Calculated properties

Calculations on Ba5Sb2O2 [C2/m] with r2SCAN yield a mass per unit volume of 4.45 g/cm^3, an energy above the lowest-energy combination of other phases of 137 meV/atom and a cohesive energy of 4.18 eV atom⁻¹.